Si(001)-(2×1) surface terminated with hydrogen except at the reaction site, band of the antisymmetric Ge-H stretch of GeH3 bonded to Ge (4 modes per cell) at the reacting site after the step Ge2H6(g) → GeH3* + GeH3* (at the two atoms of one dimer (bare Ge and bare Ge)), slab model with a cell area of 2.4 nm²
functional: PBEsol
remark: not checked against measurements; the product may have lower forms
surface-normal component of the infrared intensity per cell: 17 km/mol